Calculated properties

1. Pb5S4Te (space group R-3m, No. 166): r2SCAN+rVV10 (remark: doubtful) hole conductivity effective mass (directional harmonic mean) 0.138 m_0
2. MgCd2Hg3Te6 (space group P3m1, No. 156): r2SCAN (remark: doubtful: the gap is so narrow that the bands may be inverted) hole conductivity effective mass (directional harmonic mean) 0.086 m_0
3. ScZnGaO4 (space group Imma, No. 74): r2SCAN+D3(BJ) hole conductivity effective mass (directional harmonic mean) 1.330 m_0
4. Ba2MgSeO6 (space group Fm-3m, No. 225): mBEEF (remark: doubtful) hole conductivity effective mass (directional harmonic mean) 1.465 m_0